1. Al2As3In3N2 in R3m: DFT-PBEsol E_f -0.08 eV atom⁻¹
2. S4TeZr in P2/m: rVV10 E_f -0.86 eV atom⁻¹
3. CuPdSc in I4mm: optPBE-vdW E_f -0.60 eV atom⁻¹
4. KScSe2 in R3m: PET-OMAD-S (machine-learned potential) E_f -1.51 eV atom⁻¹
5. Al3CoSc3Sn2 in P-62m: DFT-r2SCAN E_f -0.61 eV atom⁻¹
6. HfP2Ru2 in I4/mmm: RPA@r2SCAN E_f -0.74 eV atom⁻¹
7. KSTeY in R3m: DFT-PBEsol E_f -1.61 eV atom⁻¹
8. Ge2SSe3Sn2 in R3m: DFT-r2SCAN E_f -0.28 eV atom⁻¹
9. AlH5Na2 in P4/mmm: DFT-r2SCAN E_f -0.22 eV atom⁻¹
10. Rb3NbSe3Te in R3m: DFT-r2SCAN E_f -1.25 eV atom⁻¹
11. BMg2Pd2Pt4 in I4/mmm: DFT-PBEsol E_f -0.66 eV atom⁻¹
12. Hf2S3SnTe3 in P3m1: r2SCAN+rVV10 E_f -1.02 eV atom⁻¹
13. Cu4Li2Pt in I4/mmm: DFT-HSE06 E_f -0.15 eV atom⁻¹
14. S4Sc3 in C2/m: BEEF-vdW (remark: doubtful: it includes the strain energy of another functional's geometry) E_f -2.01 eV atom⁻¹
15. La2O6SiZn in R-3: DFT-PBEsol E_f -2.95 eV atom⁻¹
16. As2Sr in P2_1/m: DFT-HSE06 (remark: doubtful: it includes the strain energy of another functional's geometry) E_f -0.84 eV atom⁻¹
17. AcAlTe2 in P2_1/m: DFT-r2SCAN E_f -1.17 eV atom⁻¹
18. Se6SnTaTi in P3m1: BEEF-vdW E_f -0.68 eV atom⁻¹
19. Al2IrRu3Ta2 in P4mm: BLYP (remark: doubtful: it includes the strain energy of another functional's geometry) E_f -0.62 eV atom⁻¹
20. Al8As4P3Sb in Pm: r2SCAN+D3(BJ)-ATM (remark: doubtful: it includes the strain energy of another functional's geometry) E_f -0.58 eV atom⁻¹
21. Mo3W5 in P-4m2: PET-MAD-S 1.6 (machine-learned potential) E_f 0.15 eV atom⁻¹
22. Ba2Zn2O2SeTe in P3m1: WC (remark: doubtful: it includes the strain energy of another functional's geometry) E_f -1.73 eV atom⁻¹
23. CGaGd3 in Pm-3m: DFT-r2SCAN E_f -0.48 eV atom⁻¹
24. Ag2HfIr in P4/mmm: vdW-DF3-opt2 E_f -0.21 eV atom⁻¹